Relaxed structures from a DFT study of a Si vacancy near the interface of ZrO2/SiO2 on Si(001)

They can include metastable forms and reference structures, such as a clean host or a free molecule. Learned potentials proposed many of the starting structures, and made any amorphous part.

A periodic cell (H4O130Si121Zr33, charge -1, net moment 1 μB), relaxed in r2SCAN:
288
Lattice="10.8885 0 0 0 10.8885 0 1.0815 -0.3679 38.1182" pbc="T T T"
O 2.857 2.75 0.132
O 8.319 8.128 0.194
Si 4.038 3.872 0.308
Si 9.463 9.284 0.302
Si 1.603 1.748 0.44
Si 2.005 7.058 0.42
Si 4.104 9.394 0.45
Si 7.207 6.988 0.528
Si 7.516 1.811 0.598
Si 9.189 3.59 0.63
Si 2.832 0.069 1.639
Si 0.242 8.162 1.577
Si 8.486 0.035 1.75
Si 5.676 2.793 1.673
Si 8.324 5.401 1.82
Si 3.031 5.47 1.756
Si 5.639 8.21 1.777
Si 0.109 2.775 1.878
Si 4.274 1.399 3.009
Si 9.79 6.809 3.038
Si 1.528 9.555 3.023
Si 1.559 4.164 3.11
Si 7.041 9.592 3.086
Si 9.79 1.31 3.229
Si 6.938 4.114 3.176
Si 4.346 6.817 3.159
Si 5.628 0.046 4.418
Si 2.934 2.757 4.424
Si 2.91 8.217 4.404
Si 8.402 8.176 4.413
Si 0.259 -0.035 4.535
Si 8.354 2.722 4.479
Si 0.222 5.505 4.485
Si 5.662 5.474 4.553
Si 1.611 1.38 5.84
Si 6.981 1.384 5.826
Si 4.24 4.137 5.841
Si 9.726 4.111 5.827
Si 1.608 6.846 5.814
Si 7.017 6.88 5.843
Si 4.314 9.529 5.787
Si 9.74 9.51 5.84
Si 2.974 -0.004 7.189
Si 8.326 -0.026 7.16
Si 0.246 2.775 7.183
Si 5.621 2.771 7.17
Si 8.355 5.486 7.197
Si 3.102 5.681 7.207
Si 5.45 8.011 7.204
Si 0.233 8.155 7.191
Si 9.714 1.368 8.481
Si 1.661 4.223 8.46
Si 6.851 4.239 8.547
Si 1.716 9.391 8.541
Si 6.927 9.458 8.46
Si 4.317 1.388 8.553
Si 9.745 6.818 8.567
Si 11.106 -0.067 9.834
Si 2.956 2.821 9.846
Si 5.697 -0.002 9.872
Si 8.294 2.763 9.866
Si 11.13 5.45 9.891
Si 5.386 5.689 9.913
Si 3.204 7.915 9.881
Si 8.332 8.185 9.881
Si 1.569 1.384 11.068
Si 9.691 4.095 11.194
Si 1.625 6.807 11.246
Si 6.953 6.829 11.245
Si 4.373 9.491 11.214
Si 7.019 1.356 11.29
Si 4.306 4.133 11.311
Si 9.702 9.533 11.266
Si 2.958 0.066 12.397
Si 11.057 2.649 12.442
Si 8.331 5.458 12.578
Si 11.113 8.173 12.582
Si 8.335 -0.032 12.715
Si 5.674 2.724 12.67
Si 2.942 5.49 12.678
Si 5.705 8.202 12.697
Si 1.503 4.02 13.764
Si 1.662 9.605 13.764
Si 4.268 1.301 13.932
Si 9.723 6.818 13.94
Si 9.786 1.332 13.953
Si 7.01 4.117 14.04
Si 4.254 6.917 14.082
Si 7.013 9.506 14.21
Si 2.616 2.495 15.096
Si 10.912 5.182 15.101
Si 0.555 0.179 15.191
Si 8.718 2.974 15.217
Si 3.277 8.772 15.243
Si 5.859 5.766 15.338
Si 5.085 10.412 15.273
Si 8.243 7.85 15.488
O 1.575 1.366 15.675
O 9.816 4.097 15.738
O 7.067 6.762 15.809
H 0.81 5.819 16.183
O 3.074 3.303 16.44
O 8.161 2.203 16.555
O 11.182 10.234 16.592
H 5.325 -0.025 16.677
O 2.483 8.645 16.716
O 5.134 5.39 16.757
O 8.912 8.096 16.987
Si 1.276 9.354 17.554
Si 2.596 3.379 17.979
O 6.481 3.55 17.996
O 10.027 5.917 18.04
Si 7.87 2.722 18.054
O 1.073 3.98 18.101
Si 5.313 4.654 18.167
Si 9.784 7.51 18.226
O 11.225 8.245 18.27
O 2.669 1.905 18.621
O 9.236 3.471 18.553
O 3.823 4.212 18.673
Si 10.511 4.497 18.669
O 1.959 10.257 18.717
O 7.491 1.498 19.018
O 5.919 5.596 19.346
Si 2.06 0.751 19.549
O 9.004 7.753 19.664
O 11.45 1.256 19.947
O 6.649 10.102 20.038
O 10.75 4.744 20.249
Si 7.54 0.56 20.312
O 9.124 0.238 20.531
Si 6.378 5.205 20.849
O 2.937 0.561 20.896
Si 10.396 1.019 21.123
O 7.833 4.565 21.117
Si 9.201 8.009 21.256
Zr 5.971 8.815 21.359
O 5.304 4.152 21.497
O 6.358 6.666 21.575
O 10.388 8.961 21.615
O 7.071 1.232 21.701
O 3.268 5.749 21.748
O 10.032 2.407 21.946
Zr 9.735 4.47 21.856
O 4.122 8.231 21.971
O 9.337 6.607 22.122
O 7.859 8.596 22.077
O 2.869 3.136 22.208
Si 3.912 4.354 22.26
O 1.533 7.647 22.257
O 11.064 0.281 22.41
Si 3.011 7.165 22.469
O 5.339 10.314 22.64
Zr 3.169 1.015 22.81
O 11.309 4.81 23.208
Zr 0.679 9.215 23.2
Zr 7.59 6.636 23.393
O 2.573 9.948 23.371
Zr 6.591 0.862 23.605
O 4.899 1.962 23.675
O 1.627 1.8 23.827
O 3.873 4.575 23.919
O 6.475 5.013 23.926
Zr 10.441 1.534 24.047
O 8.868 4.872 24.006
O 8.422 1.995 24.086
O 3.342 7.185 24.137
O 5.888 7.622 24.126
Zr 1.864 3.821 24.229
Zr 4.434 9.199 24.223
Zr 10.432 6.017 24.825
O 11.465 7.831 24.784
O 10.642 10.601 24.841
O 8.73 7.459 24.864
O 6.254 10.145 24.96
Zr 7.532 3.622 25.139
Zr 5.035 5.934 25.091
O 3.735 0.304 25.18
O 10.996 3.086 25.34
O 6.597 1.676 25.64
O 1.389 5.464 25.564
Zr 4.547 2.205 25.83
O 2.721 3.024 25.996
O 5.603 4.013 26.056
Zr 2.142 7.303 26.139
O 3.731 8.743 26.141
O 6.709 6.274 26.443
O 3.765 6.013 26.642
O 8.601 9.769 26.622
O 9.787 6 26.708
Zr 6.802 -0.224 26.859
Zr 8.304 7.593 26.882
Zr 10.521 10.407 26.92
O 1.484 0.784 26.999
O 8.012 3.749 27.046
O 1.3 9.125 27.01
Zr 3.046 10.458 27.032
O 9.936 1.461 27.149
Zr 0.948 2.735 27.251
O 4.731 0.879 27.471
O 6.48 8.835 27.695
Zr 6.511 4.909 28.027
O 9.991 7.968 28.127
O 1.879 6.85 28.196
O 7.287 1.127 28.322
O 10.409 3.933 28.331
O 2.265 3.753 28.456
Zr 8.912 2.484 28.559
O 4.916 3.661 28.596
Zr 3.369 5.463 28.651
O 8.036 6.194 28.683
Zr 9.975 5.883 28.894
O 5.22 6.39 29
O 2.829 9.659 29.013
O 10.626 10.345 29.034
Zr 0.856 8.527 29.14
Zr 5.617 1.865 29.371
O 0.876 1.884 29.526
O 7.313 3.465 29.566
Zr 5.783 8.334 29.554
O 5.422 10.509 29.844
O 3.719 1.505 30.032
O 11.054 6.979 30.28
Zr 2.337 2.964 30.377
O 9.247 1.861 30.466
O 2.865 5.113 30.536
O 7.401 8.218 30.558
Zr 3.597 10.358 30.699
Zr 10.892 0.492 30.777
O 9.563 4.661 30.917
O 4.439 8.485 31.089
O 0.98 9.389 31.057
O 5.849 2.504 31.426
Zr 7.928 3.256 31.592
O 1.953 0.898 31.793
O 1.053 3.688 31.873
Si 7.71 8.419 32.133
O 3.524 3.395 32.242
Si 10.581 4.52 32.157
O 7.073 4.96 32.255
O 9.177 7.875 32.4
Zr 11.178 7.915 32.355
O 9.873 0.072 32.478
O 2.425 7.228 32.456
O 7.446 9.965 32.507
Si 4.841 2.607 32.706
Zr 2.529 5.192 32.675
O 7.815 1.712 32.825
O 11.23 5.844 32.803
O 3.185 9.856 32.897
O 6.516 7.6 32.958
Si 8.4 0.247 33.129
O 4.264 1.125 33.072
Si 2.744 0.502 33.183
O 4.741 5.95 33.176
Zr 4.08 7.982 33.194
O 9.757 3.623 33.269
Si 6.388 5.949 33.301
O 5.45 3.32 34.039
O 11.194 8.749 34.151
O 1.92 0.802 34.501
O 2.42 5.224 34.632
O 8.253 0.074 34.748
O 7.202 5.838 34.705
Si 9.984 3.457 34.932
O 3.403 7.626 35.034
O 11.511 2.901 35.258
O 8.786 2.52 35.438
O 9.251 7.484 35.434
O 3.487 2.557 35.503
O 9.644 4.93 35.489
Si 1.957 1.971 35.642
Si 5.116 2.811 35.577
Si 10.741 8.162 35.586
O 6.2 1.58 35.716
Si 8.489 6.073 35.688
Si 2.424 6.467 35.672
Si 7.813 1.254 35.768
O 11.806 6.996 35.932
O 5.441 3.823 36.809
O 10.803 9.246 36.814
O 1.87 1.279 37.098
O 2.853 5.897 37.123
O 7.861 6.01 37.178
O 8.17 0.794 37.258
H 5.825 9.594 37.347
H 10.751 3.624 37.408
O 4.109 7.884 38.079

A periodic cell (H4O130Si121Zr33), relaxed in r2SCAN:
288
Lattice="10.8885 0 0 0 10.8885 0 1.0815 -0.3679 38.1182" pbc="T T T"
O 3.045 8.342 -0.001
O 2.899 2.783 0.178
O 8.358 8.167 0.24
Si 4.075 3.913 0.312
Si 9.503 9.319 0.308
Si 2.048 7.116 0.424
Si 1.636 1.792 0.467
Si 4.141 9.464 0.486
Si 7.553 1.855 0.61
Si 7.264 7.008 0.556
Si 9.232 3.643 0.666
Si 0.286 8.204 1.601
Si 2.871 0.137 1.709
Si 5.715 2.844 1.694
Si 8.526 0.075 1.756
Si 3.072 5.519 1.76
Si 5.674 8.236 1.777
Si 0.155 2.83 1.916
Si 8.394 5.446 1.895
Si 4.313 1.496 3.073
Si 1.617 4.227 3.141
Si 9.892 6.853 3.105
Si 1.556 9.594 3.054
Si 7.073 9.619 3.069
Si 9.825 1.347 3.234
Si 6.973 4.147 3.208
Si 4.38 6.856 3.169
Si 5.665 0.076 4.409
Si 2.948 8.246 4.436
Si 8.438 8.213 4.403
Si 8.402 2.759 4.5
Si 2.985 2.889 4.532
Si 0.292 0.014 4.556
Si 5.689 5.522 4.581
Si 0.364 5.564 4.597
Si 1.639 1.447 5.85
Si 7.014 1.39 5.799
Si 9.799 4.145 5.832
Si 7.072 6.907 5.831
Si 9.755 9.54 5.816
Si 4.344 9.573 5.781
Si 4.307 4.3 6.008
Si 1.789 6.904 5.986
Si 2.965 0.021 7.171
Si 8.334 -0.02 7.162
Si 5.638 2.736 7.172
Si 0.308 2.841 7.217
Si 8.383 5.475 7.178
Si 5.462 8.011 7.166
Si 11.09 8.163 7.19
Si 3.503 6.067 7.78
Si 6.917 9.442 8.448
Si 9.728 1.387 8.46
Si 6.982 4.085 8.501
Si 1.741 4.3 8.51
Si 1.56 9.521 8.492
Si 4.297 1.379 8.551
Si 9.737 6.796 8.566
Si 5.413 5.374 9.721
Si 2.871 7.968 9.715
Si 5.648 -0.05 9.849
Si 11.006 -0.049 9.842
Si 8.313 2.668 9.876
Si 2.898 2.76 9.858
Si 11.068 5.389 9.904
Si 8.282 8.132 9.859
Si 1.511 1.335 11.075
Si 6.823 6.742 11.106
Si 4.285 9.379 11.08
Si 9.639 4.041 11.206
Si 1.527 6.773 11.225
Si 9.636 9.489 11.245
Si 6.975 1.294 11.273
Si 4.27 4.043 11.284
Si 2.9 -0.04 12.34
Si 11.016 2.609 12.458
Si 8.208 5.398 12.52
Si 2.914 5.463 12.613
Si 5.61 8.112 12.6
Si 11.038 8.137 12.575
Si 8.279 -0.089 12.7
Si 5.632 2.657 12.661
Si 1.482 4.001 13.732
Si 1.605 9.548 13.749
Si 4.208 1.214 13.876
Si 9.729 1.274 13.937
Si 9.624 6.758 13.871
Si 6.944 4.061 14.034
Si 4.198 6.866 14.049
Si 6.939 9.417 14.132
Si 10.851 5.151 15.043
Si 2.581 2.455 15.062
Si 0.508 0.139 15.175
Si 8.672 2.921 15.202
Si 3.224 8.719 15.224
Si 5.04 10.342 15.223
Si 5.793 5.716 15.328
Si 8.189 7.789 15.457
O 1.512 1.349 15.62
O 9.78 4.048 15.679
O 7.015 6.704 15.775
H 0.714 5.844 16.115
O 3.059 3.243 16.405
O 8.137 2.154 16.543
H 5.321 -0.096 16.617
O 11.16 10.203 16.576
O 5.062 5.38 16.746
O 2.45 8.608 16.698
O 8.877 8.043 16.939
Si 1.247 9.32 17.55
O 6.479 3.564 17.917
Si 7.846 2.705 18.039
Si 2.573 3.331 17.95
O 9.998 5.88 18.009
O 1.057 3.956 18.053
Si 5.285 4.629 18.152
Si 9.747 7.471 18.2
O 11.187 8.206 18.234
O 9.227 3.435 18.515
O 2.626 1.854 18.579
O 3.806 4.151 18.646
Si 10.497 4.466 18.649
O 1.928 10.218 18.711
O 7.427 1.513 19.021
O 5.889 5.564 19.331
Si 2.033 0.717 19.545
O 8.975 7.731 19.634
O 11.428 1.227 19.942
O 6.615 10.101 20.031
O 10.741 4.713 20.222
Si 7.505 0.558 20.308
O 9.093 0.24 20.497
Si 6.372 5.194 20.837
O 2.92 0.546 20.884
Si 10.363 1.007 21.114
O 7.829 4.553 21.083
Si 9.193 7.999 21.229
Zr 5.959 8.812 21.365
O 5.304 4.142 21.497
O 6.356 6.659 21.552
O 10.395 8.94 21.566
O 7.054 1.224 21.703
O 3.269 5.74 21.744
Zr 9.728 4.462 21.845
O 10.014 2.402 21.929
O 4.11 8.226 21.955
O 9.326 6.597 22.095
O 7.859 8.594 22.056
O 2.873 3.127 22.204
Si 3.914 4.347 22.262
O 1.525 7.633 22.253
O 11.007 0.261 22.407
Si 3.006 7.157 22.464
O 5.32 10.315 22.642
Zr 3.169 1.007 22.803
O 11.303 4.799 23.194
Zr 0.665 9.203 23.182
Zr 7.587 6.636 23.382
O 2.555 9.944 23.36
Zr 6.583 0.857 23.611
O 4.894 1.96 23.678
O 1.614 1.789 23.802
O 3.869 4.571 23.919
O 6.471 5.016 23.923
Zr 10.431 1.526 24.046
O 8.863 4.869 23.991
O 8.414 1.993 24.083
O 3.338 7.184 24.131
O 5.882 7.624 24.105
Zr 1.858 3.811 24.219
Zr 4.421 9.198 24.224
Zr 10.429 6.011 24.817
O 11.458 7.827 24.775
O 10.644 10.599 24.847
O 8.727 7.455 24.853
O 6.244 10.143 24.965
Zr 7.527 3.622 25.137
Zr 5.032 5.936 25.089
O 3.725 0.299 25.174
O 10.995 3.081 25.335
O 6.593 1.677 25.641
O 1.386 5.46 25.552
Zr 4.543 2.205 25.828
O 2.714 3.019 25.988
O 5.599 4.015 26.055
Zr 2.134 7.299 26.136
O 3.725 8.738 26.139
O 6.705 6.279 26.441
O 3.76 6.014 26.641
O 8.6 9.773 26.618
O 9.788 6.003 26.703
Zr 6.801 -0.223 26.862
Zr 8.306 7.595 26.875
Zr 10.521 10.409 26.922
O 1.485 0.786 27.011
O 8.01 3.752 27.044
O 1.299 9.126 27.009
Zr 3.045 10.457 27.03
O 9.939 1.465 27.155
Zr 0.95 2.739 27.249
O 4.727 0.881 27.47
O 6.488 8.836 27.7
Zr 6.513 4.915 28.027
O 9.994 7.973 28.123
O 1.866 6.844 28.193
O 7.286 1.133 28.323
O 10.411 3.938 28.333
O 2.27 3.756 28.458
Zr 8.913 2.49 28.56
O 4.921 3.664 28.603
Zr 3.369 5.471 28.651
O 8.041 6.199 28.682
Zr 9.982 5.892 28.89
O 5.223 6.397 29.001
O 2.835 9.654 29.012
O 10.631 10.349 29.042
Zr 0.86 8.534 29.14
Zr 5.622 1.869 29.375
O 0.886 1.892 29.543
O 7.32 3.475 29.572
Zr 5.799 8.338 29.561
O 5.423 10.508 29.844
O 3.728 1.507 30.048
O 11.052 6.994 30.288
Zr 2.35 2.973 30.383
O 9.25 1.864 30.471
O 2.872 5.125 30.543
O 7.414 8.232 30.576
Zr 3.596 10.358 30.699
Zr 10.901 0.5 30.783
O 9.579 4.663 30.932
O 4.453 8.49 31.099
O 1.004 9.399 31.061
O 5.867 2.508 31.437
Zr 7.941 3.263 31.595
O 1.965 0.908 31.814
O 1.076 3.698 31.887
Si 7.73 8.436 32.149
Si 10.601 4.528 32.166
O 3.547 3.412 32.251
O 7.105 4.965 32.295
O 9.198 7.894 32.42
Zr 11.197 7.924 32.353
O 9.893 0.086 32.495
O 2.447 7.237 32.467
O 7.464 9.98 32.533
Si 4.859 2.618 32.716
Zr 2.548 5.203 32.681
O 7.838 1.731 32.849
O 11.25 5.855 32.81
O 3.208 9.869 32.908
O 6.542 7.612 32.98
Si 8.422 0.264 33.146
O 4.279 1.145 33.105
Si 2.764 0.513 33.198
O 4.768 5.963 33.203
Zr 4.107 7.995 33.191
O 9.793 3.629 33.288
Si 6.416 5.963 33.33
O 5.47 3.334 34.052
O 11.224 8.751 34.162
O 1.952 0.812 34.531
O 2.442 5.246 34.649
O 7.228 5.861 34.744
O 8.283 0.097 34.771
Si 10.018 3.473 34.943
O 3.429 7.659 35.044
O 11.538 2.912 35.298
O 8.818 2.549 35.469
O 3.515 2.576 35.544
O 9.685 4.948 35.503
O 9.281 7.503 35.476
Si 5.143 2.832 35.585
Si 10.776 8.176 35.597
O 6.229 1.606 35.745
Si 1.987 1.984 35.663
Si 8.528 6.084 35.709
Si 2.458 6.497 35.675
Si 7.842 1.282 35.78
O 11.84 7.018 35.972
O 5.471 3.85 36.821
O 10.839 9.269 36.828
O 1.905 1.305 37.135
O 2.912 5.95 37.136
O 7.934 6.001 37.221
O 8.198 0.835 37.283
H 5.855 9.685 37.393
H 10.792 3.713 37.456

A periodic cell (H4O130Si121Zr33, charge +2), relaxed in r2SCAN:
288
Lattice="10.8885 0 0 0 10.8885 0 1.0815 -0.3679 38.1182" pbc="T T T"
O 2.985 8.272 0.001
O 2.831 2.721 0.222
Si 4.011 3.848 0.293
O 8.28 8.123 0.286
Si 9.431 9.268 0.28
Si 1.557 1.731 0.427
Si 1.984 7.04 0.377
Si 7.172 6.964 0.522
Si 4.082 9.394 0.457
Si 7.479 1.8 0.583
Si 9.126 3.6 0.653
Si 0.219 8.13 1.564
Si 8.455 0.022 1.737
Si 2.799 0.058 1.665
Si 5.641 2.78 1.692
Si 3.007 5.458 1.738
Si 5.601 8.182 1.785
Si 0.062 2.768 1.868
Si 8.235 5.379 1.893
Si 4.249 1.39 3.021
Si 9.752 6.806 3.021
Si 1.489 9.514 3.02
Si 1.538 4.151 3.072
Si 7.008 9.572 3.062
Si 9.749 1.3 3.208
Si 4.306 6.786 3.163
Si 6.827 4.095 3.253
Si 5.609 0.027 4.41
Si 2.881 2.751 4.433
Si 2.898 8.171 4.436
Si 8.37 8.158 4.4
Si 8.314 2.708 4.474
Si 0.192 5.464 4.464
Si 0.223 10.824 4.502
Si 5.503 5.455 4.675
Si 1.58 1.341 5.794
Si 6.954 1.362 5.801
Si 9.716 4.08 5.797
Si 7.036 6.808 5.829
Si 1.48 6.871 5.768
Si 4.267 9.547 5.79
Si 9.715 9.492 5.8
Si 4.062 4.083 6.001
Si 8.381 0.025 7.149
Si 0.26 2.753 7.122
Si 5.688 8.219 7.134
Si 2.952 0.026 7.181
Si 5.604 2.738 7.193
Si 8.395 5.447 7.187
Si 11.088 8.158 7.217
Si 1.777 4.158 8.289
Si 9.752 1.397 8.496
Si 7.014 4.074 8.513
Si 1.569 9.551 8.514
Si 7.074 9.554 8.542
Si 4.337 1.346 8.565
Si 9.755 6.791 8.561
Si 4.473 6.987 8.699
Si 3.006 2.817 9.812
Si 0.348 5.436 9.782
Si 5.732 0.014 9.901
Si 11.068 0 9.852
Si 8.376 2.716 9.873
Si 5.68 5.409 9.915
Si 2.906 8.201 9.904
Si 8.397 8.17 9.911
Si 1.581 1.418 11.061
Si 9.773 4.09 11.15
Si 1.6 6.794 11.246
Si 4.405 9.531 11.231
Si 7.06 1.364 11.313
Si 4.328 4.099 11.317
Si 7.026 6.834 11.27
Si 9.729 9.546 11.292
Si 2.987 0.105 12.399
Si 11.09 2.664 12.45
Si 2.987 5.514 12.646
Si 8.408 5.452 12.575
Si 11.127 8.167 12.595
Si 8.349 -0.037 12.726
Si 5.709 2.728 12.687
Si 5.699 8.173 12.68
Si 1.545 4.045 13.743
Si 1.693 9.613 13.737
Si 4.303 1.311 13.95
Si 9.806 1.333 13.944
Si 7.056 4.122 14.042
Si 9.756 6.823 13.961
Si 4.269 6.915 14.087
Si 7.024 9.49 14.194
Si 2.637 2.516 15.1
Si 10.959 5.19 15.114
Si 0.57 0.173 15.177
Si 8.749 2.96 15.233
Si 3.291 8.781 15.242
Si 5.87 5.757 15.347
Si 5.112 10.407 15.271
Si 8.263 7.851 15.501
O 1.589 1.372 15.605
O 9.865 4.085 15.687
O 7.078 6.768 15.761
H 0.869 5.83 16.18
O 3.06 3.329 16.427
O 8.196 2.178 16.543
O 11.2 10.222 16.551
H 5.388 -0.034 16.665
O 5.126 5.403 16.738
O 2.483 8.646 16.678
O 8.928 8.105 16.97
Si 1.285 9.356 17.556
O 6.489 3.556 17.874
Si 2.589 3.386 17.99
O 10.036 5.918 17.985
Si 7.869 2.722 18.051
O 1.07 3.995 18.075
Si 5.327 4.645 18.158
Si 9.792 7.503 18.234
O 11.234 8.239 18.234
O 9.236 3.484 18.505
O 2.659 1.899 18.581
O 3.835 4.208 18.647
Si 10.508 4.51 18.675
O 1.98 10.271 18.677
O 7.45 1.521 19.01
O 5.956 5.57 19.318
Si 2.067 0.756 19.552
O 9.005 7.746 19.643
O 11.451 1.244 19.923
O 6.636 10.104 20.012
O 10.742 4.769 20.235
Si 7.527 0.558 20.304
O 9.121 0.252 20.468
Si 6.391 5.205 20.847
O 2.952 0.561 20.877
Si 10.385 1.019 21.101
O 7.841 4.552 21.089
Si 9.201 8.014 21.248
Zr 5.965 8.83 21.365
O 5.304 4.157 21.474
O 6.369 6.673 21.546
O 10.402 8.96 21.563
O 7.077 1.222 21.695
O 3.269 5.747 21.728
O 10.029 2.414 21.908
Zr 9.731 4.471 21.869
O 4.119 8.229 21.937
O 9.329 6.61 22.102
O 7.865 8.612 22.059
O 2.878 3.131 22.189
Si 3.915 4.355 22.248
O 1.532 7.646 22.235
O 11.034 0.276 22.39
Si 3.01 7.164 22.45
O 5.324 10.325 22.634
Zr 3.178 1.018 22.811
O 11.312 4.813 23.193
Zr 0.677 9.21 23.177
O 2.565 9.95 23.348
Zr 7.587 6.649 23.388
Zr 6.59 0.863 23.607
O 4.9 1.967 23.673
O 1.62 1.8 23.801
O 3.872 4.578 23.904
O 6.476 5.023 23.914
Zr 10.436 1.531 24.032
O 8.868 4.873 23.981
O 8.419 2.003 24.069
O 3.34 7.19 24.119
O 5.883 7.631 24.101
Zr 1.865 3.821 24.216
Zr 4.422 9.204 24.219
Zr 10.43 6.014 24.819
O 11.462 7.827 24.765
O 10.642 10.603 24.828
O 8.73 7.458 24.856
O 6.243 10.147 24.954
Zr 7.529 3.625 25.131
Zr 5.031 5.939 25.078
O 3.721 0.307 25.165
O 10.99 3.088 25.321
O 6.597 1.678 25.635
O 1.385 5.461 25.555
Zr 4.544 2.209 25.828
O 2.714 3.023 25.981
O 5.598 4.017 26.041
Zr 2.135 7.303 26.126
O 3.723 8.744 26.131
O 6.7 6.275 26.433
O 3.759 6.014 26.633
O 8.596 9.766 26.611
O 9.777 5.991 26.7
Zr 6.799 -0.232 26.853
Zr 8.296 7.591 26.873
Zr 10.515 10.412 26.903
O 1.475 0.788 26.997
O 8.001 3.744 27.044
O 1.288 9.124 26.998
Zr 3.036 10.46 27.019
O 9.927 1.465 27.137
Zr 0.933 2.738 27.229
O 4.721 0.875 27.464
O 6.485 8.824 27.693
Zr 6.498 4.906 28.014
O 9.981 7.955 28.123
O 1.859 6.84 28.186
O 7.276 1.118 28.319
O 10.396 3.926 28.333
O 2.252 3.742 28.449
Zr 8.899 2.478 28.549
O 4.904 3.647 28.579
Zr 3.352 5.458 28.632
O 8.024 6.185 28.679
Zr 9.962 5.877 28.878
O 5.203 6.382 28.996
O 2.815 9.646 29.001
O 10.614 10.339 29.025
Zr 0.843 8.522 29.123
Zr 5.603 1.856 29.353
O 0.854 1.878 29.536
Zr 5.781 8.322 29.544
O 7.293 3.452 29.566
O 5.402 10.486 29.83
O 3.709 1.493 30.039
O 11.032 6.979 30.288
Zr 2.323 2.951 30.363
O 9.22 1.843 30.47
O 2.847 5.11 30.531
O 7.391 8.21 30.567
Zr 3.579 10.343 30.68
Zr 10.871 0.482 30.765
O 9.542 4.637 30.935
O 0.972 9.381 31.05
O 4.433 8.472 31.096
O 5.843 2.476 31.433
Zr 7.911 3.234 31.577
O 1.94 0.889 31.798
O 1.048 3.68 31.877
Si 7.694 8.414 32.139
O 3.516 3.392 32.238
Si 10.572 4.506 32.16
O 7.068 4.934 32.286
Zr 11.155 7.899 32.316
O 9.158 7.871 32.431
O 9.865 0.055 32.486
O 2.408 7.222 32.455
O 7.425 9.958 32.528
Zr 2.515 5.186 32.641
Si 4.826 2.596 32.698
O 11.214 5.834 32.806
O 7.814 1.714 32.866
O 3.18 9.85 32.908
O 6.504 7.587 32.969
Si 8.394 0.238 33.127
O 4.243 1.135 33.122
Si 2.73 0.492 33.178
O 4.725 5.939 33.184
Zr 4.07 7.977 33.162
O 9.77 3.603 33.294
Si 6.37 5.939 33.301
O 5.423 3.316 34.047
O 11.197 8.711 34.156
O 1.902 0.795 34.507
O 2.389 5.199 34.627
O 7.175 5.831 34.729
O 8.256 0.06 34.763
Si 9.973 3.444 34.934
O 3.394 7.618 35.044
O 11.488 2.89 35.331
O 8.783 2.516 35.494
O 9.632 4.912 35.52
O 9.24 7.466 35.49
Si 1.937 1.956 35.635
O 3.469 2.539 35.573
Si 5.095 2.79 35.558
Si 2.416 6.454 35.635
Si 10.741 8.128 35.569
Si 7.798 1.248 35.747
O 6.184 1.571 35.736
Si 8.474 6.05 35.677
O 11.808 6.988 35.996
O 5.418 3.789 36.828
O 10.773 9.221 36.824
O 1.844 1.251 37.111
O 2.864 5.874 37.108
O 7.858 5.973 37.198
O 8.117 0.789 37.272
H 5.827 9.604 37.379
H 10.68 3.745 37.471
